Relaxed structures from a DFT study of these cases:
- bulk wurtzite Al0.86B0.14N; ordered alloy with zigzag chains of the rarer cation, stress-free
- bulk bcc Mo; stress-free
- a shorted capacitor of wurtzite Al0.86B0.14N (0001) between Mo(111) electrodes; 8 cation planes thick, ordered alloy with zigzag chains of the rarer cation, bcc Mo strained to fit the film, abrupt single-domain model

They can include metastable forms, forms that only their symmetry keeps from distorting, and reference structures, such as a clean host or a free molecule. Many lattices were held, and may come from another functional. Learned potentials proposed many of the starting structures, and made any amorphous part.

A periodic stack of film and electrode (48 Al, 8 B, 27 Mo and 56 N atoms), relaxed in r2SCAN+rVV10 with its third lattice vector free:
139
Lattice="8.0151 0 0 -4.021 6.9563 0 2.3512 1.2498 27.9133" pbc="T T T"
B 0.075 0.031 0.224
N 5.197 0.964 1.828
N -0.588 3.036 1.794
N 4.536 3.965 1.828
N 1.702 4.984 1.797
N -1.312 6.121 1.847
N -3.815 7.012 1.803
N 2.196 1.807 1.885
B 1.643 0.328 2.392
Al 6.956 1.316 2.363
Al 3.975 2.264 2.35
Al 1.149 3.299 2.381
Al -1.758 4.357 2.378
Al 3.462 5.384 2.364
Al 0.491 6.301 2.379
N 1.525 0.293 4.066
N 3.999 2.305 4.249
N 7.032 1.194 4.283
N 1.193 3.346 4.26
N -1.728 4.281 4.258
N 3.489 5.519 4.284
N 0.496 6.308 4.259
B 4.061 6.982 4.744
Al 5.216 0.984 4.79
Al 2.24 1.9 4.768
Al -0.539 2.96 4.808
Al 4.535 4.014 4.793
Al 1.734 5.041 4.805
Al -1.269 6.004 4.784
N 4.202 7.009 6.46
N 5.218 0.986 6.669
N 2.216 1.775 6.685
N -0.573 3.026 6.683
N 4.508 3.961 6.674
N 1.715 4.999 6.685
N -1.326 6.118 6.694
B 1.65 0.322 7.154
Al 6.984 1.294 7.183
Al 3.977 2.256 7.201
Al 1.181 3.285 7.212
Al 6.244 4.345 7.214
Al 3.476 5.41 7.189
Al 0.491 6.319 7.209
N -2.513 7.25 8.877
N 7.033 1.178 9.099
N 3.996 2.296 9.079
N 1.209 3.337 9.087
N 6.283 4.277 9.091
N 3.493 5.524 9.109
N 0.486 6.313 9.082
Al 5.211 0.98 9.623
Al 2.244 1.892 9.607
Al -0.53 2.953 9.612
Al 4.53 4.001 9.616
Al 1.723 5.044 9.618
Al -1.274 6.005 9.603
B 4.06 6.984 9.562
N 4.204 7.013 11.283
N 5.214 0.988 11.499
N 2.231 1.774 11.528
N 7.449 3.016 11.485
N 4.504 3.942 11.494
N 1.699 5.007 11.501
N -1.319 6.122 11.522
B -2.349 7.284 11.94
Al 6.964 1.31 11.994
Al 6.248 4.331 12.024
Al 3.464 5.385 11.959
Al 3.993 2.249 12.097
Al 1.176 3.29 12.054
Al 0.501 6.333 12.088
N -2.535 7.25 13.702
N 1.203 3.362 13.917
N 6.299 4.248 13.877
N 3.502 5.545 13.893
N 7.035 1.14 13.952
N 4.03 2.302 13.991
N 0.488 6.348 13.975
B 4.007 6.964 13.979
Al -1.279 5.963 14.422
Al 2.238 1.933 14.49
Al 7.492 2.943 14.511
Al 4.571 4.029 14.486
Al 1.725 5.06 14.537
Al 5.205 0.972 14.698
N 2.252 1.92 16.346
N -1.445 5.907 16.32
N 7.385 2.94 16.358
N 4.59 4.196 16.379
N 1.681 5.007 16.391
B 5.087 5.624 16.548
N 5.144 0.986 16.634
N 4.176 6.705 16.941
Al -0.095 4.649 17.025
Al 2.815 3.615 17.071
Al -0.758 7.523 17.138
Al 8.57 1.655 17.161
Al 5.71 2.818 17.177
Al 2.309 6.48 17.383
Mo 4.963 5.852 18.977
Mo 4.995 1.174 19.052
Mo 1.01 3.512 19.236
Mo 3.682 3.494 19.708
Mo -0.355 5.839 19.667
Mo 7.667 1.24 19.766
Mo 2.361 5.828 20.448
Mo 2.329 1.159 20.495
Mo 6.32 3.57 20.469
Mo 4.989 5.853 21.434
Mo 4.976 1.193 21.496
Mo 1.005 3.519 21.556
Mo 7.649 1.189 22.322
Mo 3.65 3.538 22.332
Mo -0.337 5.857 22.307
Mo 6.315 3.544 23.062
Mo 2.31 1.197 23.213
Mo 2.322 5.847 23.19
Mo 4.944 1.261 24.086
Mo 0.966 3.475 24.135
Mo 5.034 5.876 24.068
Mo 7.604 1.166 24.94
Mo -0.289 5.855 24.933
Mo 3.633 3.597 24.955
Mo 6.335 3.554 25.496
Mo 2.316 5.878 25.631
Mo 2.32 1.244 25.723
N 3.5 4.606 27.175
N 0.656 5.556 27.176
N 2.862 7.518 27.166
N 3.777 1.568 27.396
N 9.415 2.345 27.533
N 6.338 3.558 27.466
N 5.909 6.842 27.528
Al 7.598 2.161 27.846
Al 1.776 4.14 27.801
Al 6.939 5.331 27.849
Al 4.157 6.289 27.795
Al 1.066 7.297 27.813
Al 4.511 3.184 27.882
